Calculated properties

Crystal & System & Theory & Remark & Binding energy of occupied level 1 counted down from the HOMO, degenerate levels counted once [eV] & Binding energy of occupied level 2 counted down from the HOMO, degenerate levels counted once [eV] & Binding energy of occupied level 3 counted down from the HOMO, degenerate levels counted once [eV] & Binding energy of occupied level 4 counted down from the HOMO, degenerate levels counted once [eV] & Binding energy of occupied level 5 counted down from the HOMO, degenerate levels counted once [eV] & Binding energy of occupied level 6 counted down from the HOMO, degenerate levels counted once [eV] \\
\hline
gaseous CoCl2(OH2) & name: aquadichlorocobalt & G0W0@ωB97X-D3(BJ)//ωB97X-D3(BJ) & not checked against measurements & 10.3 & 10.7 & 10.9 & 11.1 & 11.4 & 11.8 \\
gaseous Pd(acac)2 & name: bis(acetylacetonato)palladium & G0W0@ωB97X-D3(BJ)//ωB97X-D3(BJ) & not checked against measurements & 8.1 & 8.8 & 8.8 & 9.2 & 9.7 & 9.8 \\